Simulation summary

Task: estimate the DFT (r2SCAN) result for tetragonal Ir₂Mo₅Ti [No. 115] (+3% uniaxial strain along [100]).
Answer: density of electronic states g(E) within roughly 0.2 eV on either side of the Fermi level 0.959 states/eV per atom, energy relative to the unstrained structure 17.41 meV per atom and axial stress under uniaxial loading (tensile positive) 12.03 GPa

Q: What does DFT (r2SCAN) give for tetragonal PtNiRu₂Si₂ [No. 123]?
A: The density of electronic states g(E) within roughly 0.2 eV on either side of the Fermi level is 0.754 states/eV per atom, the VRH shear modulus G is 101.3 GPa, the VRH Young's modulus is 266.5 GPa, the c11 is 360.2 GPa, the c12 is 173.2 GPa and the c13 is 181.8 GPa.

Q: What does r²SCAN+rVV10 give for orthorhombic VWTe₄ [No. 35]?
A: The density of electronic states g(E) within roughly 0.2 eV on either side of the Fermi level is 0.590 states/eV per atom.

Task: estimate the r²SCAN+SOC result for Zr6RuRh [I4/mmm].
Answer: density of electronic states g(E) within roughly 0.2 eV on either side of the Fermi level 0.926 states/eV per atom

Task: estimate the vdW-DF-cx result for CoCu3Al4 [P4/mmm].
Answer: density of electronic states g(E) within roughly 0.2 eV on either side of the Fermi level 0.336 states/eV per atom, spin polarization near the Fermi level -10.58 % and largest single-site spin moment (m_max) 0.229 μB

Q: What does DFT (r2SCAN) give for Nb2Sn [I4/mmm]?
A: The density of electronic states g(E) within roughly 0.2 eV on either side of the Fermi level is 0.437 states/eV per atom, the average band velocity magnitude at EF is 4.718 10⁵ m/s, the VRH shear modulus G is 83.95 GPa, the VRH Young's modulus is 214.8 GPa, the c11 is 243.7 GPa and the c12 is 123.8 GPa.

Q: What does DFT (LDA) give for tetragonal Cd₄Au [No. 87] (on the lattice of AuAg4)?
A: The density of electronic states g(E) within roughly 0.2 eV on either side of the Fermi level is 0.285 states/eV per atom.

Q: What does GAM give for monoclinic PtHfSe₄ [No. 12]?
A: The density of electronic states g(E) within roughly 0.2 eV on either side of the Fermi level is 0.081 states/eV per atom.